DFT results

Formula & Space group & Functional & Remark & AgNi4Sn–AgAu4Sn mixing energy (F-43m endmembers as reference) [meV/atom] \\
\hline
AgNiAu3Sn & R3m & r²SCAN+rVV10 & doubtful: the cell and its end members may not have kept one structure & 26.36 \\